First-principles data

When YHfRh [Imma] is calculated with DFT (r2SCAN), the states at the Fermi level is 0.79 per eV per atom.
When half-Heusler NbCoSb is calculated with DFT (r2SCAN), the bulk modulus is 168 GPa.
We ran DFT (r2SCAN) on Ag1 K1 Na2 O2 [Pnnm] and found that its distance to the next valence band is 0.00 eV.
We ran r2SCAN+rVV10 shifted to the HSE06 gap on K3PrAc2Se6 [C2/m] (remark: 4f levels left out) and found that its onset of direct absorption at 1 per μm is 3.37 eV, its theoretical onset above band gap is 0.32 eV, its onset of direct absorption at 10 per μm is 3.49 eV, its direct absorption at 589 nm is 0.00 per μm and its efficiency of an ideal solar cell 0.5 μm thick by direct absorption is 2.0 %.
When Al8 Ge1 Ir2 [C2/m] is calculated with DFT (r2SCAN), the shear modulus is 80.4 GPa, the Young's modulus is 201 GPa, the Poisson ratio is 0.25, the density is 6.54 g/cm³, the hydrostatic bulk modulus is 134 GPa and the universal anisotropy index is 0.21.
We ran DFT (r2SCAN) on Co3 Mg2 P1 [R-3m] and found that its site moments (Mg) is -0.06 μB, its site moments (Co) is 0.89 μB and its site moments (P) is -0.03 μB.
We ran DFT (r2SCAN) on Ba2Mn2OSe2F2 [I4/mmm] and found that its bulk over shear modulus is 1.94, its longitudinal sound speed is 4.45 km/s, its transverse sound speed is 2.46 km/s, its mean sound speed is 2.74 km/s, its Debye temperature is 301 K and its minimum lattice thermal conductivity is 0.71 W/(m K).
When NpF4 [C2/c] is calculated with r2SCAN+U, the electrons per atom (filled shells, Np 6d) is 1.1, the band centre from the valence band top (filled shells, Np 6d) is -4.43 eV, the electrons per atom (filled shells, Np 5f) is 3.5, the band centre from the valence band top (filled shells, Np 5f) is -0.80 eV, the electrons per atom (filled shells, F 2p) is 5.4 and the band centre from the valence band top (filled shells, F 2p) is -3.33 eV.
We ran r2SCAN+rVV10 on Ba2 Ni1 S5 U1 [Cmc2_1] and found that its theoretical band gap is 0.00 eV.
We ran r2SCAN+rVV10 on Ag3 Nb1 Se4 [P-43m] and found that its bulk modulus is 24 GPa.
We ran DFT (r2SCAN) on Mg5PdPt4 [P4/mmm] and found that its resistivity times mean free path along worst axis is 13.9 ×10⁻¹⁶ Ω m².
When C7H8Cl2O4 [C2] is calculated with r2SCAN+rVV10 shifted to the HSE06 gap, the onset of direct absorption at 1 per μm is 5.52 eV, the theoretical onset above band gap is 0.21 eV, the onset of direct absorption at 10 per μm is 6.91 eV, the direct absorption at 589 nm is 0.00 per μm and the efficiency of an ideal solar cell 0.5 μm thick by direct absorption is 0.0 %.